First-principles data

Pb2Sb2O7 in C2/m | SevenNet-0 (machine-learned potential) (remark: without LO-TO splitting) | highest-frequency Γ mode without LO–TO splitting 720 1/cm
SiGe in I2_13 | DFT-PBEsol | density of electronic states g(E) within roughly 0.4 eV on either side of the Fermi level 0.189 states/eV per atom
Sc2SnSe in R-3m, fixed Sc2GeSe cell | DFT (r2SCAN) | density of electronic states g(E) within roughly 0.2 eV on either side of the Fermi level 0.331 states/eV per atom | avg. Fermi velocity vF 4.752 10⁵ m/s
BaLa2O2 in I4/mmm | MACE-MPA-0 (machine-learned potential) | K0 34 GPa
Hf3SSe5 in P3m1 | rVV10 | me* 0.49 mₑ
MgCu2SnTe3Se in Cm | DFT-PBEsol | volume per atom 27.8 Å^3/atom
In3Ga2As4Sb in R3m, (0001) plane strained biaxially by -1% | DFT (r2SCAN) | relative change in the (0001) interplanar spacing 0.537 %
TiGeSi2O8 in Immm, (001) in-plane biaxial strain of +1.6%, no out-of-plane cell relaxation | DFT-PBEsol | static relative permittivity 24.7
Sr2AgZn in Fm-3m | DFT (LDA) | density of electronic states g(E) within roughly 0.2 eV on either side of the Fermi level 0.768 states/eV per atom | avg. Fermi velocity vF 5.320 10⁵ m/s | polycrystalline shear modulus in the Voigt-Reuss-Hill approximation 19.16 GPa | E_Hill 48.89 GPa | C11 55.38 GPa | C12 26.92 GPa
MgNiO2 in I4_1/amd | rigid-ion Morse (force field) (remark: not the ground state; without LO-TO splitting) | highest-frequency Γ mode without LO–TO splitting 663 1/cm
Na3LiH4Se4 in P1 | r2SCAN+D3(BJ) (remark: doubtful: it includes the strain energy of another functional's geometry) | excess enthalpy over a mechanical mixture of Cc LiHSe and Cc NaHSe 6.391 meV/atom
BaPtCd in Cmcm | DFT (r2SCAN) | density of electronic states g(E) within roughly 0.4 eV on either side of the Fermi level 0.432 states/eV per atom | highest Γ-point phonon frequency of the simulation cell 144.2 1/cm
CaTlSbCl6 in P312 | PET-OMAD-S (machine-learned potential) | polycrystalline shear modulus in the Voigt-Reuss-Hill approximation 5.37 GPa | E_Hill 14.48 GPa | C11 29.97 GPa | C12 19.18 GPa | C13 11.73 GPa | C33 14.42 GPa
Cu2ZrP2 in P-3m1 | DFT (r2SCAN) | lowest zone-center optical phonon frequency (negative if imaginary) 107.6 1/cm
K6OTe2 in Fm-3m | MACE-MPA-0 (machine-learned potential) (remark: without LO-TO splitting) | highest-frequency Γ mode without LO–TO splitting 314 1/cm
LaIrPoO6 in P312 | DFT-PBEsol | C44 55.64 GPa | Poisson's ratio (Hill) 0.334 | longitudinal acoustic velocity (polycrystalline average) 4.919 km/s | shear sound speed (polycrystalline) 2.456 km/s | Debye characteristic temperature from elastic data 335.9 K